Calculated properties

[r²SCAN+rVV10] (2×1) Si(001) with H termination everywhere else, band of the bend of H bonded to Ge and Si (the higher in wavenumber of 2 such; one mode per cell) at the reacting site after the step Cl* + H* → HCl(g) (with both atoms from the first of two neighbouring top atoms that aren't dimerised (SiH-Cl and GeH-H); each site atom also has an outer H), 2.4 nm² per periodic cell (remark: not checked against measurements; this method's intensities are noisy on Si and Ge, and weak ones by twofold or more; the product may have lower forms): integrated IR absorption intensity per cell, polarised along the surface normal = 0.8 km/mol